DFT-PBEsol predicts that the band of the umbrella of SiH3 bonded to O (mixed with the antisymmetric deformation of SiH3 bonded to O; one mode per cell) at the reacting site before the step O-H* + O-SiH3* → (O)2SiH2* + H2 (earlier: SiH3(NiPr2) binds at O-H and loses NiPr2 as HNiPr2) on OH-terminated amorphous InGaZnO4 (6.9 OH nm⁻²) (1.2 nm² cell) (remark: not checked against measurements; one small patch, and a learned potential made the glass) has a surface-normal component of the infrared intensity per cell of 21 km/mol. DFT-r2SCAN predicts that an extra Ni atom in amorphous SrTiO3 (charge +2, Fermi level at mid-gap, mean over cells' lowest sites) (remark: not checked against measurements; a learned potential made the glass) has a solution energy with respect to elemental bulk Ni of 0.11 eV and a solution energy relative to a free Ni atom of -4.48 eV. DD-PBE0 on HSE06 geometries predicts that sodium replacing aluminum (NaAl) in α-aluminum(III) oxide (charge 0, spin 1, about C1 symmetry, nucleus: O with 3 Al at 1.87 to 1.96 Å and 1 Na at 2.11 Å, with the most spin, mean of 2 alike) has an a_iso(¹⁷O) of -27.9 MHz, an axial component of the ¹⁷O hyperfine tensor, (A∥ − A_iso)/2 of -53.9 MHz, a quadrupolar coupling constant χ of oxygen-17 of -11.3 MHz and a local spin population from Voronoi analysis of 0.663 electrons. r2SCAN+rVV10 gives the band of the free O-H stretch of hydrogen-bonded OH2 bonded to Mg (one mode per cell) at the reacting site before the step Mg-O-H* + HfCl4 → Mg-O-HfCl3* + HCl (earlier: MgCp2 binds at O-H and loses Cp as CpH, then H2O replaces the grafted group's Cp with OH, releasing CpH) on alpha-cristobalite SiO2 (101) surface carrying 4.9 × 10¹⁴ single silanols/cm² (1.6 nm² cell) (remark: other bonds also changed, which the equation doesn't show) an avg. bond length (stretching bonds) of 0.961 Å and a longitudinal interatomic force constant (Cartesian IFC) of the bond of 49.8 eV/Å². r2SCAN + Landauer transport predicts that titanium impurity at the Σ5 (210)[001] symmetric tilt boundary in fcc aluminum (substituting for Al, 1.12 solute atoms per nm²) (remark: this method missed its lab check on pure metals' clean boundaries; may not be converged) has a ΔγGB (specific resistance change from the clean GB) of 0.093 fΩ m², a resistance-area product of 0.530 fΩ m², a mean probability of electron backscattering at the interface of 42.8 % and a Landauer conductance per unit cross-sectional area of 0.8077 ×10¹⁵ S/m². DFT-r2SCAN gives diffusion of the pair of substitutional S and a vacancy on Al sites along the coincidence interface of Al-terminated θ-CuAl2(001) with TiN(001) (matched at 1:4 surface cells, rotated by 0°, TiN strained by 0.3% and 0.3%) (remark: this method missed its lab check; an idealized interface) a point-defect segregation energy from bulk CuAl2 (negative if exothermic) of -0.80 eV. optB88-vdW//rev-vdW-DF2 predicts that H transfer from adsorbed NH3 to adsorbed acac, giving Hacac* + NH2*, on Rh(100) (Hacac: acetylacetone (enol), acac: acetylacetonate) (remark: the same calculation in rev-vdW-DF2 missed its lab check) has an activation barrier with respect to the separately adsorbed reactants of 0.74 eV. HSE06 ΔSCF on r2SCAN+rVV10 geometries predicts that an O atom (bonded to Mo, and to Hf of the surface) of intact adsorbed MoO2Cl2 on HfO2(001) (monoclinic, hydroxylated, bridging OH at 7.6 nm⁻²) (coverage 0.95 per nm²) (remark: not checked against measurements) has a chemical shift ΔEb of the oxygen 1s binding energy relative to oxygen bonded to molybdenum in MoO2Cl2 vapour of -2.26 eV. PBEsol ΔSCF on r2SCAN geometries gives iron replacing boron (FeB) in cubic boron nitride (charge +1, atom: N with 3 B at 1.56 Å and 1 Fe at 1.74 Å, 1.7 Å from the defect) (remark: such values missed their lab check) a N 1s core-level shift (CLS) referenced to the ideal bulk crystal of 0.67 eV. RPBE on r2SCAN geometries predicts that vacancy-mediated chromium diffusion in RhAl (rhodium aluminide) (space group #221) (on Rh's site, paired with a vacancy of Rh, rich limits set by the pure elements or spontaneous vacancies, ignoring other compounds) (remark: the same calculation in r2SCAN missed its lab check; an upper bound; diffusion in real samples may be far faster) has a Rh-rich activation energy for diffusion via equilibrium vacancies of 4.73 eV and an Al-rich activation energy for diffusion via equilibrium vacancies of 3.15 eV. optB88-vdW//rev-vdW-DF2 gives the reaction Al(CH3)2Cl* → Al(CH3)Cl* + CH3* on Al-terminated γ-TiAl(110) precovered with 8.8 CH3 per nm² (1.37 nm² cell) (remark: the same calculation in rev-vdW-DF2 missed its lab check on clean surfaces' barriers; the surface itself rearranges; the layer rearranges into a lower form than its reference; an adsorbed state may be short-lived; the layer has a lower arrangement that the search missed; the barrier may be too high, as the path starts above the reactants' lowest state; the saddle has no imaginary mode on a rigid slab; counts from the reactant's rearranged layer; the top may be too high, as its layer is in a higher form than the reactant's; the search may have missed a lower arrangement of the layer; may include a further rebuilding of the surface; the layer is metastable; DFT didn't follow the whole path) an intrinsic activation energy of the surface step, from the adsorbed reactant of 0.53 eV. r2SCAN+rVV10 predicts that perovskite GdScO3 ((110) film at -2% biaxial strain, space group Pnma) (remark: not checked against measurements; 4f levels left out) has a VBM O fraction of 0.95, a Sc character of the CBM of 0.80, a Gd character of the CBM of 0.12 and an O character of the CBM of 0.09. r2SCAN+rVV10 predicts that the reaction Hf-O + HCl → Hf-Cl + H-O of one molecule with one Hf-O bond in amorphous HfAl2O5 network (at one 2.07 Å bond picked as typical, with the attacked Hf bonded to 7 O, and the leaving O to 1 Al and 2 Hf at angles of 109° and 114° to the bond) (remark: this method missed its lab check on reaction energies; a learned potential made the glass; other bonds change too; the search is unsure in glasses with a metal; the molecule falls apart with no barrier; the attacked bond doesn't fully break) has a reaction energy relative to the gas-phase molecule and the pristine glass (negative = exothermic) of 1.75 eV. transition-state theory on r2SCAN+rVV10 gives the reaction Si-O + H2S → Si-SH + H-O of one molecule with one Si-O bond in fluorine-doped silicate glass (SiOF) with 7 at% F (Si36F8O68 supercell) (at one 1.63 Å bond picked for a low transition state, with the attacked Si bonded to 4 O, and the leaving O to 2 Si at an angle of 132° to the bond) (remark: not checked against measurements; the glass is a bond-switching model; the highest of 2 saddles; rough, as the saddle's unstable mode wasn't resolved; no tunnelling or back reaction) a log₁₀ A (pre-exponential factor A in s⁻¹, with zero-point correction, 25 °C) of 10.1, a log10(k/s⁻¹) at 400 °C, with the molecule already next to the bond of -2.5, a lg r at 400 °C (reaction frequency r per bond in s⁻¹, gas uptake equilibrated at 1 bar) of -5.7, a log₁₀ A (pre-exponential factor A in s⁻¹, with zero-point correction, 400 °C) of 10.5, a log10(k/s⁻¹) at 900 °C, with the molecule already next to the bond of 3.2 and a lg r at 900 °C (reaction frequency r per bond in s⁻¹, gas uptake equilibrated at 1 bar) of -1.1. rev-vdW-DF2//r2SCAN+rVV10 gives the removal of one surface atom as Cu(g) on copper (100) surface, bare before adsorption, with 1.0 × 10¹⁴ F atoms/cm² adsorbed (1.01 nm² cell) (remark: not checked against measurements; an upper bound) a ΔE_rem (minimum over sites found, any ligands supplied by the surface) of 3.93 eV. r2SCAN+rVV10 predicts that one N2 molecule in amorphous Zr2Al2O7 network (at one cell's lowest site, centred 2.51 Å from the nearest atom of the undisturbed glass, closest contact N to Al 2.16 Å, at rest) (remark: a learned potential made the glass; for the intact gas, which may also react with the glass) has a highest harmonic vibrational wavenumber of the guest in the rigid glass of 2490 cm⁻¹, a harmonic wavenumber ν̃ of the 2nd highest guest mode in a rigid glass matrix of 370 cm⁻¹, a guest harm. vib. freq. (3rd highest, glass fixed) of 320 cm⁻¹, a 4th largest harmonic wavenumber of the guest species with the host immobilized of 310 cm⁻¹, a 5th largest harmonic wavenumber of the guest species with the host immobilized of 260 cm⁻¹ and a 6th largest harmonic wavenumber of the guest species with the host immobilized of 240 cm⁻¹. DFT-r2SCAN gives an In atom (bonded to 5 O; 3.19 Å from the defect) at interstitial H (charge -1; as a hydroxyl; nearest metals In at 2.2 Å, Zn at 2.3 Å, Zn at 2.3 Å, Zn at 2.5 Å and Zn at 2.8 Å) in amorphous indium-zinc oxide (1:1 In:Zn) (remark: such values missed their lab check, which had only other elements; a learned potential made the glass; it may ionize in a larger cell; metals trap two of the electrons, and in HSE06 such forms are almost never as stable as charge +1) a ¹¹⁵In quadrupolar coupling constant C_Q of -198 MHz and a η (EFG) of 0.41. optB88-vdW//rev-vdW-DF2 predicts that the dissociation of adsorbed SiH2Cl2 into adsorbed SiH2Cl and Cl on the Mo-covered, Si-terminated Mo3Si(110) surface (17.7 Mo nm⁻²) (1.35 nm² cell) (remark: the same calculation in rev-vdW-DF2 missed its lab check on clean surfaces' barriers; an adsorbed state may be short-lived; it may split as it lands; a reactant or product has no intact minimum; further bonds break past the saddle) has an intrinsic activation energy of the surface step, from the adsorbed reactant of 0.04 eV. DFT-r2SCAN gives an O atom (bonded to 3 In and 1 Zn; to 4 In without the defect; 3.77 Å from the defect) at an O vacancy (charge +2; the missing O was bonded to 3 In and 1 Ga; nearest metals In at 2.4 Å, In at 2.4 Å, In at 2.5 Å, Ga at 2.6 Å and Ga at 2.6 Å) in amorphous In-Ga-Zn-O (In:Ga:Zn = 2:3:1) (remark: such values missed their lab check; a learned potential made the glass; includes a lasting rearrangement of the glass) a C_Q (e²qQ/h) of ¹⁷O of 3.31 MHz and a η (EFG) of 0.41. DFT-r2SCAN predicts that an O atom (bonded to 3 In; 3.89 Å from the defect) at interstitial H (charge -1; as a hydroxyl; nearest metals In at 2.8 Å, In at 2.8 Å, In at 3.0 Å, In at 3.0 Å and In at 3.2 Å) in amorphous indium-gallium oxide (2:1 In:Ga) (remark: such values missed their lab check; a learned potential made the glass; metals trap two of the electrons, and in HSE06 such forms are almost never as stable as charge +1; includes a lasting rearrangement of the glass) has a C_Q (e²qQ/h) of ¹⁷O of 5.24 MHz and a η (EFG) of 0.60. DFT-HSE06 predicts that the arsenic vacancy paired with magnesium replacing gallium (VAs–MgGa) in zincblende gallium monoarsenide (space group #216) (charge +1, spin 1/2, about C3v symmetry, nucleus: Ga with 4 As at 2.47 to 2.49 Å, 3.82 Å from the atom with the most spin, mean of 3 alike) (remark: this charge is never the stable one; not fully relaxed; the isotropic part lacks core polarization) has an A_iso(⁶⁹Ga) of 14.6 MHz and a Ga-69 dipolar hyperfine constant A_dip (A∥ = A_iso + 2A_dip) of 1.43 MHz. rev-vdW-DF2 predicts that adsorbed SiH3Cl on the Si-terminated CoSi2(111) slab with a preadsorbed iPr-amd coverage of 1.3 nm⁻² (1.49 nm² cell, iPr-amd: N,N'-diisopropylacetamidinate) (remark: this method missed its lab check on clean surfaces; the clean surface's cell may differ in width) has an adsorption energy penalty vs. the clean surface (positive = weaker binding) of -0.09 eV. RPBE at r2SCAN's lattice gives Cl on C's site next to Ga on Si's site in 4H-SiC (space group P63mc) (4H polytype, charge -2, C1 symmetry, atom: the defect's Cl, with 3 Si and 1 Ga as neighbours) an Einstein frequency along the stiffest axis (all other atoms fixed) of 310 cm⁻¹. B3LYP-D4/C-PCM gives the third transition state in the aqueous cleavage of the Si-O bond of Si(OH)2F-OSiH3 (a cluster model of SiO2) by water (2 further explicit waters, in pure water, associative path; at this point: H transfer) an internuclear distance of the scissile Si–O bond to the leaving group of 1.816 Å and a modulus of the imaginary frequency ωi of 422 cm⁻¹. r2SCAN+rVV10 gives the reaction B-O + H2S → B-SH + H-O of one molecule with one B-O bond in borophosphosilicate glass (BPSG) with 3 B and 2 P atoms per 14 Si atoms (Si28B6P4O75 cell) (at one 1.35 Å bond picked as typical, with the attacked B bonded to 3 O, and the leaving O to 1 B and 1 Si at an angle of 142° to the bond, in the product) (remark: the glass is a bond-switching model) a d(B–O) between the attacked and leaving atoms of 2.74 Å, a distance of the molecule's sulfur atom from the attacked boron atom of 1.80 Å, a distance between the S of the molecule and the transferred H of 3.87 Å and a distance d(O–H) between the leaving and transferred atoms of 0.97 Å. r2SCAN on HSE06 geometries predicts that magnesium replacing hafnium paired with carbon replacing oxygen (MgHf–CO) in ordered Hf0.5Zr0.5O2 (space group #7) (polar orthorhombic phase, Hf and Zr in alternate (001) planes, charge -1, spin 1/2, on the O site with 2 Hf and 1 Zr at a mean 2.11 Å, about C1 symmetry, nucleus: Zr with 6 O at 2.06 to 2.44 Å and 1 C at 2.31 Å, 2.31 Å from the atom with the most spin) (remark: the isotropic part is numerically unsure by about 3 MHz; the isotropic part lacks core polarization; in a test radical the isotropic part was over 25% off the all-electron value) has an isotropic hyperfine parameter a for zirconium-91 of -44.3 MHz. DFT-HSE06 gives one H₂O impurity, intact or dissociated to a hydroxyl pair, in a-In-Zn-O (In:Zn = 5:1) (at a site beside a void where it rests at charge 0 as two hydroxyls, with O bonded to Zn at 2.00 Å, In at 2.27 Å, In at 2.28 Å, and O bonded to Zn at 2.10 Å, In at 2.20 Å, In at 2.22 Å) (remark: a learned potential made the glass; not checked against measurements, and a related check on crystals missed; one site in one model; includes a lasting rearrangement of the glass) an E_2OH − E_molecule of -0.75 eV. HSE06 on r2SCAN geometries gives Mn-doped SiGe (F-43m, 7.3×10²⁰ cm⁻³, 3.12% of Si sites substituted) (ordered alloy, periodic array of neutral dopants, at the undoped r2SCAN lattice, no spin-orbit coupling) (remark: not checked against measurements; the valence band edge is ill-defined) a shift due to doping of the lowest-energy majority-spin level arising from the splitting of the valence band maximum (VBM) of -0.408 eV, a spectral weight of the lowest majority-spin VBM-derived level of 47 %, a ΔE_VBM (doped − undoped, 2nd-lowest sublevel, maj. spin) of 0.701 eV and a spectral weight of the 2nd-lowest sublevel of the split VB edge for majority spin of 50 %. DFT-r2SCAN gives an added bromine atom in amorphous WN (mean over cells, at the most stable site) (remark: a most stable site has a host atom moved to another place, and a lower one may have been missed; a learned potential made the glass) a dNN of Br of 2.57 Å and a Nc of Br of 8.7. harmonic transition-state theory on RPBE//rev-vdW-DF2 predicts that the dissociation of adsorbed Co(CO)3(NO) into adsorbed Co(CO)2(NO) and CO on mixed Al/Co-terminated CoAl(110) precovered with 14.3 aluminum atoms per nm² (0.91 nm² cell) (remark: the surface itself rearranges; only an estimate, as no saddle converged; may be too fast, as any rise to the separated fragments isn't counted) has a log10 of the reactive sticking coefficient at 300 °C of 0.0. ωB97M-V/SMD//B3LYP-D4 gives the aqueous cleavage of the Si-Sb bond of SiF3-SbH2 (a cluster model of antimony-doped silicon) by HF (3 further explicit waters, etchant at 1 mol/L, associative path) (remark: this method missed its lab check; the change with temperature is unreliable) an effective activation Gibbs energy at 80 °C (maximum rise above the lowest preceding minimum, reactants included) of 73.4 kJ mol⁻¹ and a per-bond log10 TST rate (rate in s⁻¹) for 1 M etchant at T = 80 °C of 2.0. r2SCAN+rVV10 predicts that the reaction O-H* + BCl3 → O-BCl2* + HCl (first ligand exchange) on hydroxylated wz-ZnO(0001) at a bridging-OH density of 5.6 nm⁻² (1.08 nm² cell) (remark: not checked against measurements; includes a rearrangement of the surface; other bonds change too; the polar slab has an unscreened field) has an E(pre-reaction complex) − E(surface) − E(gas-phase reactant) of -2.82 eV.